GaV2O4 (space group I41/amd)
functional: r²SCAN+U
formation energy: -2.4 eV/atom

scheelite-type rubidium periodate
functional: r2SCAN
formation energy: -0.8 eV/atom

potassium selenate (K$_{2}$SeO$_{4}$) (space group Pnma)
functional: r2SCAN
formation energy: -1.6 eV/atom
experiment: formation enthalpy = -1110 kJ/mol (298 K)

Rb$_{3}$AuSn$_{4}$ (space group Pmmn)
functional: HSEsol
formation energy: -0.3 eV/atom

InGeTe (space group R-3m)
functional: r2SCAN
formation energy: -0.3 eV/atom

ErCoSi (space group Pnma)
functional: r2SCAN
formation energy: -0.7 eV/atom

Co3(AsO4)2 (space group P21/c)
functional: r²SCAN+U
formation energy: -1.4 eV/atom
experiment: Co3(AsO4)2 (phase not stated): formation enthalpy = -1864.3 kJ/mol (298.15 K)

rubidium difluorophosphate (RbPO$_{2}$F$_{2}$) (space group Pnma)
functional: r2SCAN
formation energy: -2.7 eV/atom

TbWB4 (space group Pbam)
functional: r2SCAN
formation energy: -0.6 eV/atom

Mo$_{5}$Ge$_{3}$ (space group I4/mcm)
functional: r2SCAN
formation energy: -0.1 eV/atom

HfVI$_{6}$ (space group P-31m)
functional: r²SCAN+U
formation energy: -0.9 eV/atom

Li3SrPd (space group P21/m)
functional: r2SCAN
formation energy: -0.2 eV/atom

Dy5BS4 (space group I4/m)
functional: r2SCAN
formation energy: -2.0 eV/atom

PtSi$_{3}$P$_{2}$ (space group P1)
functional: r2SCAN
formation energy: -0.5 eV/atom

VBO4 (space group I-4)
functional: r²SCAN+rVV10
formation energy: -2.5 eV/atom

Fe$_{2}$Co$_{2}$Al$_{7}$ (space group C2/m)
functional: r2SCAN
formation energy: -0.3 eV/atom